Simulation summary

With r²SCAN, we obtain for a Zn atom (bonded to 4 O; 3.65 Å from the defect) at interstitial H (charge -1; as a hydroxyl; nearest metals Zn at 2.4 Å, Zn at 2.4 Å, Zn at 2.7 Å, Zn at 2.9 Å and Ga at 3.3 Å) in amorphous oxide of Ga and Zn in the atomic ratio 1:2 (remark: such values missed their lab check; a learned potential made the glass; metals trap two of the electrons, and in HSE06 such forms are almost never as stable as charge +1; includes a lasting rearrangement of the glass) a quadrupole coupling C_Q of ⁶⁷Zn of -8.6 MHz and a field-gradient asymmetry η of 0.36. Calculations on a Zn atom (bonded to 4 O at 1.96 to 2.07 Å) in In-Ga-Zn oxide (amorphous, 2:1:3 metal atomic ratio) (defect-free, quenched sample 3) with HSE06 on r²SCAN geometries (remark: such values missed their lab check; a learned potential made the glass) yield a quadrupole coupling C_Q of ⁶⁷Zn of 18.9 MHz. Calculations on a Zn atom (bonded to 4 O; 3.50 Å from the defect) at an O vacancy holding one H (charge +1; as H on metal; the missing O was bonded to 2 In and 2 Zn; nearest metals Zn at 1.7 Å, In at 2.2 Å, In at 2.5 Å, Zn at 2.7 Å and Ga at 3.2 Å) in In-Ga-Zn oxide (amorphous, 1:1:2 metal atomic ratio) with r²SCAN (remark: such values missed their lab check; a learned potential made the glass) yield a quadrupole coupling C_Q of ⁶⁷Zn of -25.5 MHz and a field-gradient asymmetry η of 0.31. Calculations on a Zn atom (bonded to 3 O and 1 H; to 4 O without the defect; 1.80 Å from the defect) at an O vacancy with one H 2.3 Å away (charge -1; as H on metal; the missing O was bonded to 1 Ga and 3 Zn; the metals nearest to the vacant site are Zn at 1.3 Å, Ga at 1.5 Å, Zn at 2.0 Å, Zn at 2.4 Å and Zn at 3.5 Å) in amorphous oxide of Ga and Zn in the atomic ratio 1:5 with r²SCAN (remark: such values missed their lab check; a learned potential made the glass; metals trap two of the electrons, and in HSE06 such forms are almost never as stable as charge +1) yield a quadrupole coupling C_Q of ⁶⁷Zn of 49.2 MHz and a field-gradient asymmetry η of 0.31. Calculations on a Zn atom (bonded to 4 O; 2.69 Å from the defect) at interstitial H (charge -1; as H on metal; nearest metals Ga at 1.6 Å, Zn at 1.7 Å, Zn at 2.7 Å, Ga at 2.7 Å and Ga at 3.2 Å) in amorphous oxide of Ga and Zn in the atomic ratio 1:1 with HSE06 on r²SCAN geometries (remark: such values missed their lab check; a learned potential made the glass; usually not the lowest form at this charge; includes a lasting rearrangement of the glass) yield a quadrupole coupling C_Q of ⁶⁷Zn of -31.2 MHz. With HSE06 on r²SCAN geometries, we obtain for a Zn atom (bonded to 4 O; 3.40 Å from the defect) at an O vacancy with one H 2.4 Å away (charge -1; as H on metal; the missing O was bonded to 2 In, 1 Ga and 1 Zn; the metals nearest to the vacant site are In at 1.7 Å, Ga at 1.9 Å, Zn at 2.3 Å, In at 2.6 Å and Zn at 3.4 Å) in In-Ga-Zn oxide (amorphous, 1:3:6 metal atomic ratio) (remark: such values missed their lab check; a learned potential made the glass; it may ionize in a larger cell; metals trap two of the electrons, and in HSE06 such forms are almost never as stable as charge +1) a quadrupole coupling C_Q of ⁶⁷Zn of 24.0 MHz. With HSE06 on r²SCAN geometries, we obtain for a Zn atom (bonded to 4 O; 3.23 Å from the defect) at interstitial H (charge +1; as a hydroxyl; nearest metals Ga at 2.3 Å, Zn at 2.5 Å, In at 2.6 Å, Ga at 3.0 Å and In at 3.2 Å) in In-Ga-Zn oxide (amorphous, 2:3:1 metal atomic ratio) (remark: such values missed their lab check; a learned potential made the glass; the sign means little, as η is near 1) a quadrupole coupling C_Q of ⁶⁷Zn of -7.1 MHz. Calculations on a Zn atom (bonded to 4 O; 3.96 Å from the defect) at interstitial H (charge +1; as a hydroxyl; nearest metals Zn at 2.3 Å, Ga at 2.6 Å, Ga at 2.7 Å, In at 2.9 Å and Zn at 2.9 Å) in In-Ga-Zn oxide (amorphous, 1:1:4 metal atomic ratio) with LAK on r²SCAN geometries (remark: such values missed their lab check; a learned potential made the glass) yield a quadrupole coupling C_Q of ⁶⁷Zn of -30.9 MHz. With LAK on r²SCAN geometries, we obtain for a Zn atom (bonded to 5 O; 3.61 Å from the defect) at an O vacancy holding one H (charge -1; as H on metal; the missing O was bonded to 1 In, 1 Ga and 1 Zn; nearest metals Zn at 1.7 Å, In at 1.9 Å, Ga at 2.3 Å, Ga at 2.6 Å and Ga at 3.1 Å) in InGaZnO4 with an amorphous structure (remark: such values missed their lab check; a learned potential made the glass; it may ionize in a larger cell; metals trap two of the electrons, and in HSE06 such forms are almost never as stable as charge +1) a quadrupole coupling C_Q of ⁶⁷Zn of -15.3 MHz. With LAK on r²SCAN geometries, we obtain for a Zn atom (with a share of the trapped electrons; neighbours O at 1.94, 2.12 and 2.13 Å; nearest metal Ga at 2.39 Å; 4.01 Å from the defect) at interstitial H (charge -1; as a hydroxyl; nearest metals Ga at 2.5 Å, Zn at 2.5 Å, Ga at 2.5 Å, Ga at 2.7 Å and Ga at 2.8 Å) in amorphous oxide of Ga and Zn in the atomic ratio 2:1 (remark: such values missed their lab check; a learned potential made the glass; metals trap two of the electrons; the sign means little, as η is near 1) a quadrupole coupling C_Q of ⁶⁷Zn of -22.7 MHz and a field-gradient asymmetry η of 0.96. Calculations on a Zn atom (bonded to 4 O; 2.93 Å from the defect) at interstitial H (charge -1; as a hydroxyl; nearest metals Zn at 2.5 Å, In at 2.8 Å, Zn at 2.9 Å, Zn at 3.1 Å and In at 3.1 Å) in amorphous oxide of In and Zn in the atomic ratio 1:2 with r²SCAN (remark: such values missed their lab check; a learned potential made the glass; it may ionize in a larger cell; metals trap two of the electrons, and in HSE06 such forms are almost never as stable as charge +1; the sign means little, as η is near 1) yield a quadrupole coupling C_Q of ⁶⁷Zn of 13.9 MHz and a field-gradient asymmetry η of 0.90. With LAK on r²SCAN geometries, we obtain for a Zn atom (bonded to 4 O and 1 H; to 5 O without the defect; 2.16 Å from the defect) at an O vacancy holding one H (charge +1; as H on metal; the missing O was bonded to 1 In and 3 Zn; nearest metals In at 1.8 Å, Zn at 2.1 Å, Zn at 2.2 Å, Zn at 2.2 Å and In at 3.3 Å) in amorphous In-Zn oxide (In:Zn = 1:3) (remark: such values missed their lab check; a learned potential made the glass) a quadrupole coupling C_Q of ⁶⁷Zn of -18.5 MHz. With HSE06 on r²SCAN geometries, we obtain for a Zn atom (bonded to 4 O at 1.89 to 2.24 Å) in amorphous In-Ga-Zn oxide (In:Ga:Zn = 1:2:1) (defect-free, quenched sample 8) (remark: such values missed their lab check; a learned potential made the glass) a quadrupole coupling C_Q of ⁶⁷Zn of 30.9 MHz. Calculations on a Zn atom (bonded to 4 O; 2.64 Å from the defect) at an O vacancy holding two H (charge +2; as one H on metal and a hydroxyl; the missing O was bonded to 2 In and 1 Zn; nearest metals In at 1.8 Å, Zn at 2.5 Å, Zn at 2.7 Å, In at 2.8 Å and Zn at 3.2 Å) in In-Ga-Zn oxide (amorphous, 2:1:2 metal atomic ratio) with HSE06 on r²SCAN geometries (remark: such values missed their lab check; a learned potential made the glass; the structure isn't a minimum in HSE06; includes a lasting rearrangement of the glass) yield a quadrupole coupling C_Q of ⁶⁷Zn of -26.0 MHz. Calculations on a Zn atom (neighbours O at 1.90, 1.92, 2.04 and 2.20 Å; nearest metal Zn at 2.90 Å; 3.39 Å from the defect) at an O vacancy (charge +2; the missing O was bonded to 1 In, 2 Ga and 1 Zn; nearest metals Ga at 2.1 Å, Ga at 2.3 Å, In at 2.7 Å, Ga at 3.0 Å and Zn at 3.0 Å) in In-Ga-Zn oxide (amorphous, 2:1:1 metal atomic ratio) with HSE06 on r²SCAN geometries (remark: such values missed their lab check; a learned potential made the glass; includes a lasting rearrangement of the glass) yield a quadrupole coupling C_Q of ⁶⁷Zn of -38.2 MHz and a field-gradient asymmetry η of 0.32. With r²SCAN, we obtain for a Zn atom (bonded to 4 O at 1.94 to 2.11 Å) in In-Ga-Zn oxide (amorphous, 4:1:1 metal atomic ratio) (defect-free, quenched sample 6) (remark: such values missed their lab check; a learned potential made the glass; the sign means little, as η is near 1) a quadrupole coupling C_Q of ⁶⁷Zn of -17.7 MHz and a field-gradient asymmetry η of 0.94.